First-principles data

According to DFT (PBEsol), Sc3Te2Se in P-3m1 (remark: without LO-TO splitting) has a highest Γ-point phonon frequency of 248 cm⁻¹. According to r²SCAN+rVV10, CdIn2PbO6 in R3 has a volume per atom of 13.2 Å3/atom. According to HSE06 hybrid DFT, CaPtSiN in P4/nmm has a calculated band-gap energy of 0.00 eV. According to DFT (PBEsol), InGa5B2Sb8 in R3m (-3% [11-20] uniaxial strain) (remark: without LO-TO splitting) has a highest Γ-point phonon frequency of 537 cm⁻¹.